Ru2Si (Fm-3m) | MACE-MPA-0 (machine-learned potential) | lowest optical phonon at the zone centre (negative if imaginary) 122.3 cm⁻¹